First-principles data

r²SCAN+rVV10 gives the (015) surface of Sb4B19O2N17Br5F in P1 a surface energy of 0.17 J/m^2.
r²SCAN gives the (010) surface of KLi4Ba3H11 in P212121 a surface energy of 0.51 J/m^2.
r²SCAN predicts that the (110) surface of Mn2TiAl in Fm-3m has a surface energy of 1.84 J/m^2.
r²SCAN predicts that the (105) surface of Mn5B3 in I4/mcm has a surface energy of 2.55 J/m^2.